DFT results

PbPt5P (P4/mmm), biaxially strained by +2.4% in the (110) plane by SG4 => DOS near EF (about ±0.2 eV) 0.391 states/eV per atom, E_strain 21.32 meV/atom, half-trace of the in-plane stress tensor (compression negative) 8.470 GPa
SnAl4SiTe2 (I-4), in the Al4SnSiSe2 lattice by hybrid DFT (HSE06) => theoretical min. direct gap 1.378 eV, hole effective mass (harmonic mean over directions) 0.254 m0
rutile TiO2 (P42/mnm) by B3LYP => theoretical min. direct gap 3.594 eV; vs experimental value: smallest direct gap = 3.2 eV (rutile)
BiIn4Ag2SbSe4 (C222) by DFT-PBEsol => theoretical bandgap 0.00 eV
TaHf2B6 (P6/mmm) by DFT (r2SCAN) => incompressibility 280 GPa
Hg8SeTe7 (Pmm2) by Stillinger-Weber (force field) (remark: without LO-TO splitting) => highest optical phonon frequency at Γ 199 1/cm
IrCoPbO6 (P-31m) by DFT-PBEsol (remark: doubtful) => formation energy from the elements -0.91 eV per atom
Ga2Ir3Zr (P4/mmm), under 5 GPa by DFT-PBEsol => mean atomic volume 14.6 A^3/atom